According to PBEsol, the (11-20) surface of CdZnTe2 [R3m] (8.8 Å film) has a γ_surf of 0.3 J/m2.

At the MACE-MPA-0 (machine-learned potential) level, TiLiO₂(100) surface [I4₁/amd] (8.1 Å film) shows a γ_surf of 0.6 J/m2.

At the r²SCAN level, AlGa₂In₂As₅(11-20) surface [R3m] (6.2 Å film) (remark: doubtful: it includes the strain energy of another functional's geometry) shows a γ_surf of 0.7 J/m2.

At the PBEsol level, Cd₂PI(11-20) surface [R3m] (8.7 Å film) shows a γ_surf of 0.3 J/m2.

According to PBE, the (100) surface of epsilon-Ti2N [P42/mnm] (12.4 Å film) has a γ_surf of 2.8 J/m2.

At the MACE-MPA-0 (machine-learned potential) level, BiThSe(101) surface [P4/nmm] (11.6 Å film) shows a γ_surf of 0.4 J/m2.

According to rigid-ion Morse (force field), TiZrSrBaO₆(100) surface [I-4] (8.6 Å film) (remark: doubtful) has a γ_surf of 1.8 J/m2.

According to MACE-MPA-0 (machine-learned potential), CoNiS₂(10-10) surface [P-3m1] (8.7 Å film) has a γ_surf of 0.4 J/m2.

At the PBEsol level, AlHf(11-20) surface [P-6m2] (10.7 Å film) (remark: doubtful: it includes the strain energy of another functional's geometry) shows a γ_surf of 1.6 J/m2.

At the PET-MAD-S 1.6 (machine-learned potential) level, MoTiN₂(11-20) surface [P-6m2] (4.3 Å film) shows a γ_surf of 2.4 J/m2.

At the PET-OMAD-S (machine-learned potential) level, wurtzite magnesium telluride(10-10) surface (8.0 Å film) shows a γ_surf of 0.3 J/m2.

According to PBE, cesium monoxide(11-20) surface [R-3m] (6.4 Å film) has a γ_surf of 0.2 J/m2.